Calculated properties

ωB97X-D3(BJ) predicts that the protolytic elimination of HN(CH3)2 from SiH3N(CH3)2 + HCl to form SiH3Cl in the gas phase has a Si–Cl internuclear separation for the new bond in the first-listed product of 2.05 angstrom, a BO_Mayer(Si–Cl) of the new bond in product 1 of 1.13, a Hirshfeld charge q(Si) in the first product of 0.34 e, a H-N distance (new bond, second product) of 1.01 angstrom and a Mayer bond order of the new H-N bond in the second product of 0.98.